First-principles data

* D019 Mg0.25Cd0.75, (0001)-oriented surface, thickness t = 10.0 Å: DFT-PBE (remark: doubtful: it includes the strain energy of another functional's geometry) surface energy 0.32 J/m²
* rock-salt InN (Fm-3m, no. 225), (001)-oriented surface, thickness t = 20.9 Å: SevenNet-l3i5 (machine-learned potential) surface energy 0.62 J/m²
* beta-Ge3N4, (0001)-oriented surface, thickness t = 6.2 Å: DFT-PBE surface energy 1.85 J/m²
* trigonal CoZnOS (P3m1, no. 156), (11-20)-oriented surface, thickness t = 5.2 Å: SevenNet-0 (machine-learned potential) surface energy 0.37 J/m²
* hexagonal SrLa (P-6m2, no. 187), (11-20)-oriented surface, thickness t = 7.7 Å: DFT-PBE (remark: doubtful: it includes the strain energy of another functional's geometry) surface energy 0.54 J/m²
* quartz (SiO2) (P3221, no. 154), (0001)-oriented surface, thickness t = 7.3 Å: SevenNet-0+D3(BJ) (machine-learned potential) surface energy 2.43 J/m²; vs lab value: SiO2 (quartz, P3121): mean surface energy 0.78 J/m² (powder)
* rhombohedral ordered Ta0.25Nb0.75C (R-3m, no. 166), (11-20)-oriented surface, thickness t = 4.7 Å: DFT-PBEsol surface energy 3.57 J/m²
* trigonal PtSeTe (P3m1, no. 156), (11-20)-oriented surface, thickness t = 5.9 Å: PET-OMat-S (machine-learned potential) surface energy 0.66 J/m²
* tetragonal ordered Hf0.5Zr0.5N (P4/mmm, no. 123), (110)-oriented surface, thickness t = 4.5 Å: DFT-PBEsol surface energy 1.70 J/m²
* tetragonal IrRh2Sn (I4/mmm, no. 139), (100)-oriented surface, thickness t = 5.9 Å: DFT-PBEsol surface energy 1.98 J/m²
* YSc2InN4 (I4/mmm), (100) surface, 9.3 Å film: PET-MAD-S 1.6 (machine-learned potential) surface energy 1.11 J/m²
* FeB-type HfSi, (001)-oriented surface, thickness t = 10.4 Å: CHGNet 0.3.0 (machine-learned potential) surface energy 1.37 J/m²
* hexagonal NbCu (P63/mmc, no. 194), (11-20)-oriented surface, thickness t = 4.0 Å: DFT-PBE (remark: doubtful: it includes the strain energy of another functional's geometry) surface energy 1.23 J/m²
* B2NP (R3m), (11-20) surface, 10.1 Å film: DFT-PBEsol surface energy 0.59 J/m²
* monoclinic NaHS (P21/m, no. 11), (010)-oriented surface, thickness t = 9.0 Å: r2SCAN+D4 (remark: doubtful: it includes the strain energy of another functional's geometry) surface energy 0.37 J/m²
* LaPd2Ge2 (I4/mmm), (100) surface, 8.7 Å film: PET-OMat-S (machine-learned potential) surface energy 1.00 J/m²
* cubic LiCdPtSn (F-43m, no. 216), (110)-oriented surface, thickness t = 9.2 Å: DFT-r2SCAN surface energy 0.72 J/m²
* tetragonal Hf2Ga (I4/mcm, no. 140), (101)-oriented surface, thickness t = 8.3 Å: DFT-PBE surface energy 1.81 J/m²
* orthorhombic CaAg (Cmcm, no. 63), (001)-oriented surface, thickness t = 9.1 Å: DFT-PBEsol surface energy 0.77 J/m²
* tetragonal WTiO4 (I-4m2, no. 119), (100)-oriented surface, thickness t = 5.9 Å: DFT-PBE surface energy 1.17 J/m²
* SnGe2SeTe2 (Cm), (010) surface, 4.2 Å film: PW91 (remark: doubtful: it includes the strain energy of another functional's geometry) surface energy 0.15 J/m²
* hexagonal CdTe, (10-10)-oriented surface, thickness t = 8.1 Å: DFT-r2SCAN surface energy 0.23 J/m²
* ilmenite-type ZnTiO3, (0001)-oriented surface, thickness t = 18.4 Å: DFT (LDA) (remark: doubtful: it includes the strain energy of another functional's geometry) surface energy 0.98 J/m²
* Pb3GeSn2 (Imm2), (010) surface, 20.9 Å film: PBE+D3(BJ) (remark: doubtful: it includes the strain energy of another functional's geometry) surface energy 0.58 J/m²
* monoclinic InGa4AlN6 (Cm, no. 8), (010)-oriented surface, thickness t = 14.7 Å: r2SCAN+D3(BJ)-ATM surface energy 2.01 J/m²
* 2H-AlP, (10-10)-oriented surface, thickness t = 10.0 Å: DFT-r2SCAN surface energy 0.91 J/m²
* TiNiSi (P4/nmm), (100) surface, 5.4 Å film: DFT-PBE surface energy 2.34 J/m²
* trigonal Ga2AlAs2Sb (P3m1, no. 156), (11-20)-oriented surface, thickness t = 6.3 Å: PET-OMat-S (machine-learned potential) surface energy 0.55 J/m²
* tetragonal ordered InP0.5As0.5 (I-42d, no. 122), (110)-oriented surface, thickness t = 17.2 Å: DFT-PBEsol (remark: doubtful: it includes the strain energy of another functional's geometry) surface energy 0.61 J/m²
* orthorhombic PtNiCuZn (Pmm2, no. 25), (110)-oriented surface, thickness t = 8.7 Å: DFT-PBE surface energy 1.28 J/m²
* Cu4Al3 (C2/m), (100) surface, 8.4 Å film: PW91 (remark: doubtful: it includes the strain energy of another functional's geometry) surface energy 1.49 J/m²
* TaNb2C3 (P-3m1), (10-10) surface, 5.4 Å film: DFT-PBE (remark: doubtful: it includes the strain energy of another functional's geometry) surface energy 3.20 J/m²